According to HSE06, a complex of Hf substituting for Al and Zn substituting for Al in AlN (charge -1, spin 1/2, about Cs symmetry, nucleus: N with 4 Al at 1.87 to 1.90 Å, 3.66 Å from the atom with the most spin, mean of 2 alike) has a ¹⁴N isotropic hyperfine coupling constant of 14.0 MHz, a ¹⁴N dipolar HFCC A_dip (A∥ = A_iso + 2A_dip) of 1.00 MHz, an atomic spin population (Voronoi partitioning) of 0.036 electrons, an integrated s spin density inside the atomic PAW sphere of 0.004 electrons and a l = 1 component of the spin population in the atom's PAW sphere of 0.011 electrons.

According to PBEsol on HSE06 geometries, Al on B's site next to B on N's site in h-BN in P63/mmc (at the measured lattice, charge +1, spin 1/2, about Cs symmetry, nucleus: N with 3 B at 1.45 Å, 3.15 Å from the atom with the most spin, mean of 2 alike) has a ¹⁴N isotropic hyperfine coupling constant of 2.35 MHz, a ¹⁴N dipolar HFCC A_dip (A∥ = A_iso + 2A_dip) of 1.16 MHz, a ¹⁴N nuclear quadrupole coupling constant of -0.09 MHz and an atomic spin population (Voronoi partitioning) of 0.022 electrons.

According to HSE06, a complex of Hf substituting for Si and Si on the N site in β-N4Si3 (charge 0, spin 1/2, on the N site with 3 Si at a mean 1.74 Å, about C1 symmetry, nucleus: N with 3 Si at 1.71 to 1.72 Å, 3.87 Å from the atom with the most spin) has a ¹⁴N isotropic hyperfine coupling constant of 12.8 MHz, a ¹⁴N dipolar HFCC A_dip (A∥ = A_iso + 2A_dip) of 1.22 MHz, a ¹⁴N nuclear quadrupole coupling constant of -2.17 MHz, a nuclear quadrupole coupling asymmetry η of 0.14, an atomic spin population (Voronoi partitioning) of 0.025 electrons and an integrated s spin density inside the atomic PAW sphere of 0.004 electrons.

According to DD-PBE0 on HSE06 geometries, a complex of Al substituting for Si and P substituting for Si in sinoite (N2OSi2) (charge +1, spin 1/2, about C1 symmetry, nucleus: N with 2 Si at 1.76 to 1.77 Å and 1 Al at 1.92 Å, with the most spin) has a ¹⁴N isotropic hyperfine coupling constant of 26.6 MHz, a ¹⁴N dipolar HFCC A_dip (A∥ = A_iso + 2A_dip) of 38.2 MHz, a ¹⁴N nuclear quadrupole coupling constant of 4.86 MHz and an atomic spin population (Voronoi partitioning) of 0.813 electrons.

According to DD-PBE0 on HSE06 geometries, In on Ga's site next to a vacancy of Ga in wurtzite GaN in P63mc (charge -2, spin 1/2, about Cs symmetry, nucleus: N with 2 Ga at 1.90 Å and 1 In at 2.07 Å, with the most spin) has a ¹⁴N isotropic hyperfine coupling constant of 36.8 MHz, a ¹⁴N dipolar HFCC A_dip (A∥ = A_iso + 2A_dip) of 36.7 MHz, a ¹⁴N nuclear quadrupole coupling constant of 3.88 MHz and an atomic spin population (Voronoi partitioning) of 0.799 electrons.